Li$_4$IClBr$_2$ (I$\bar{4}$, No. 82) by LDA (VWN) (remark: doubtful: it includes the strain energy of another functional's geometry) → mixing energy relative to Li$_2$ClBr and Li$_2$IBr in the I$\bar{4}$2d structure 6.691 meV/atom